Computed values

Sn6AuNi5 [R-3] was studied in PBEsol+DMFT, where its calculated band gap equals 0.0 eV.

Within PBEsol, Ga2Na2S3Se [C2] is found to have a volume of 23 Å³/atom.

pyrochlore Lu2Ti2O7 [Fd-3m] (+1% biaxial strain in the (001) plane) was studied in r2SCAN+D3(BJ)-ATM, where its energy relative to the unstrained cell equals 2.955 meV/atom and its mean in-plane stress, positive in tension equals 4.140 GPa.

Within HSE06, Ag2SrTe2 [Fmmm] is found to have a volume of 28 Å³/atom.